Simulation summary

Task: estimate the DFT-r2SCAN result for the (101) face of ReAlSi [P4/nmm].
Answer: specific surface energy 2.7 J/m²

Q: What does DFT-r2SCAN give for the (211) surface of MgAgAs [F-43m] (remark: perhaps lowered by a distortion)?
A: The specific surface energy is 0.5 J/m².

Q: What does DFT-r2SCAN give for the (210) face of Pt₂HgSb [Pbcm]?
A: The specific surface energy is 0.8 J/m².

Task: estimate the DFT-r2SCAN result for the (221̄) face of KNa₄(CN₂)₂(N₃) [C2/m].
Answer: specific surface energy 0.7 J/m²

Q: What does r²SCAN+U give for the (011̄2) face of FeCrO₃ [R32]?
A: The specific surface energy is 1.4 J/m².

Task: estimate the DFT-r2SCAN result for the (112̄3) face of strontium titanate (SrTiO₃) [R3c].
Answer: specific surface energy 1.2 J/m²

Q: What does DFT-r2SCAN give for the (016) face of ScWB₄ [P2/m]?
A: The specific surface energy is 2.4 J/m².

Task: estimate the DFT-r2SCAN result for the (011) face of PrFeOS₂ [Pbcm].
Answer: specific surface energy 0.7 J/m²

Q: What does r²SCAN+rVV10 give for the (031) face of Nd₂BiTe₄ [Imma]?
A: The specific surface energy is 0.5 J/m².

Task: estimate the r²SCAN+rVV10 result for the (101̄) face of Cd₃Zn₅Br₁₆ [C2] (remark: perhaps lowered by a distortion).
Answer: specific surface energy 0.3 J/m²

Task: estimate the r²SCAN+rVV10 result for the (110) surface of CsHg2Cl5 [P21/m].
Answer: specific surface energy 0.2 J/m²

Task: estimate the r²SCAN+U result for the (100) face of nickel metasilicate (NiSiO₃) [C2/c].
Answer: specific surface energy 1.3 J/m²

Task: estimate the DFT-PBEsol result for the (011) face of TiTaO₄ [Pmc2₁].
Answer: specific surface energy 0.5 J/m²

Task: estimate the DFT-r2SCAN result for the (211) face of Zr₂TiO₆ [P2₁/c].
Answer: specific surface energy 1.1 J/m²

Q: What does DFT-r2SCAN give for the (100) face of Ni₄BeSi [C2/m] (no spin)?
A: The specific surface energy is 2.3 J/m².

Q: What does DFT-r2SCAN give for the (331) face of NbCoSn half-Heusler (no spin) (remark: may be polar)?
A: The specific surface energy is 2.4 J/m².

Q: What does DFT-r2SCAN give for the (010) face of GeSiB₂As₄O₁₃ [P1] (remark: perhaps lowered by a distortion)?
A: The specific surface energy is 0.4 J/m².

Task: estimate the DFT-r2SCAN result for the (101̄1) face of Na₄Li₂O [P3̄m1] (remark: perhaps lowered by a distortion).
Answer: specific surface energy 0.1 J/m²

Q: What does DFT-r2SCAN give for the (31-1) surface of Y4ZrRuRhN [Cc]?
A: The specific surface energy is 1.4 J/m².

Task: estimate the DFT-r2SCAN result for the (0001) face of Mg₃MoO₆ [R3].
Answer: specific surface energy 1.0 J/m²

Q: What does DFT-r2SCAN give for the (001) face of Fe₂NiBe₂Ga [P4/mmm]?
A: The specific surface energy is 1.8 J/m².

Task: estimate the DFT-r2SCAN result for the (120) surface of AgO2 [P42/mnm] (remark: perhaps lowered by a distortion).
Answer: specific surface energy 0.4 J/m²

Q: What does DFT-r2SCAN give for the (100) face of GaAlF₄ [Cc] (remark: may be polar)?
A: The specific surface energy is 1.9 J/m².

Q: What does DFT-r2SCAN give for the (101̄2) face of Li₂Ti₄O₉ [P3̄c1]?
A: The specific surface energy is 1.2 J/m².

Task: estimate the r²SCAN+rVV10 result for the (11-20) surface of CaMgTe2 [P-3m1].
Answer: specific surface energy 0.7 J/m²

Task: estimate the r²SCAN+rVV10 result for the (114) face of BaCuSbF [P4/nmm].
Answer: specific surface energy 0.7 J/m²

Task: estimate the r²SCAN+rVV10 result for the (401) face of ScAsTe₃ [C2/m].
Answer: specific surface energy 0.2 J/m²

Q: What does DFT-r2SCAN give for the (001) face of ZnAlON [I4₁md] (remark: may be polar)?
A: The specific surface energy is 1.2 J/m².

Task: estimate the DFT-r2SCAN result for the (100) face of Ti₇MnFe₁₆Si₈ [Fm3̄m].
Answer: specific surface energy 2.6 J/m²

Task: estimate the r²SCAN+rVV10 result for the (100) surface of InTeSe [P21/c].
Answer: specific surface energy 0.2 J/m²

Q: What does r²SCAN+U+rVV10 give for the (023) face of MnV₅Cl₁₂ [C2/m]?
A: The specific surface energy is 0.5 J/m².

Task: estimate the DFT-r2SCAN result for the (01-12) surface of KBiO3 [R-3c] (remark: may be polar).
Answer: specific surface energy 0.6 J/m²